| Compound | Symmetry | Case | expt. | Functional | Calculated band gap [eV] |
|---|---|---|---|---|---|
| Sr2Pt2Sn | C2/c, no. 15 | (100)-oriented surface, 9.8 Å film | - | hybrid DFT (HSE06) | 0.00 |
| Zr3AlO | Cmcm | - | - | HSE12s | 0.00 |
| Co4Pt3Mn2 | C2/m, no. 12 | - | - | HISS | 0.00 |
| Pd13Si2 | P-1, no. 2 | (100)-oriented surface, 9.7 Å film | - | hybrid DFT (HSE06) | 0.00 |
| Hf3Zr5Au8In4 | Amm2, no. 38 | - | - | hybrid DFT (HSE06) | 0.00 |
| Ti2Te | I4/mmm, no. 139 | (110)-oriented surface, 12.3 Å film | - | DFT (r2SCAN) | 0.00 |
| MgTm | Pm-3m, no. 221 | (110)-oriented surface, 5.4 Å film | - | PBEsol+SOC | 0.00 |
| AlSnS2 | I4/mcm, no. 140 | - | - | DFT-PBEsol | 0.00 |
| CuTeSe | P213 | (001) surface, 9.4 Å film | bulk CuTeSe (phase not stated): band gap 0 eV (a metal, no gap) | optPBE-vdW | 0.00 |
| Zr3Pd5 | P4/mmm, no. 123 | (110)-oriented surface, 12.2 Å film | - | hybrid DFT (HSE06) | 0.00 |
| TaCo3 | I4/mmm | - | - | hybrid DFT (HSE06) | 0.00 |
| Bi2Sb2Se3Te3 | P2/m, no. 10 | - | - | SG4 | 0.00 |
| Hf2ZrV2Se10 | C2/m | sheet, 2 layers | - | DFT (LDA) | 0.00 |
| ZrRu2Si2 | - | (100) slab, about 8 Å thick (on the ordered crystal's own axes), with Pd for the outermost Ru | - | rMS-RPBEl | 0.00 |
| MgHgZn2Te4 | Fmm2, no. 42 | - | - | GLLB-SC | 1.72 |
| PtGaGe | F-43m, no. 216 | - | - | DFT (r2SCAN) | 0.00 |
| HfZrTi6Ge4 | Amm2, no. 38 | - | - | rev-vdW-DF2 | 0.00 |
| SnGe2SSe5 | Cm, no. 8 | - | - | HSE06+D3(BJ) | 0.85 |
| BaYNO | Pca21, no. 29 | (100)-oriented surface, 10.7 Å film | - | HISS | 2.19 |
| Cs2Rb2OAt2 | I4/mmm, no. 139 | (100)-oriented surface, 14.2 Å film | - | DFT (r2SCAN) | 1.13 |
| Ti6In2O | Fm-3m, no. 225 | (111)-oriented surface, 4.8 Å film | - | r2SCAN+rVV10 | 0.00 |
| Cs2MoOCl5 | I4mm, no. 107 | (100)-oriented surface, 10.7 Å film | - | HSE12s | 2.94 |
| Ru2Rh2NiAl5 | - | (110) film, about 8 Å thick, with Ir for the outermost Ru | - | hybrid DFT (HSE06) | 0.00 |
| BaSr2Bi2 | P-3m1, no. 164 | - | - | DFT-PBEsol | 0.45 |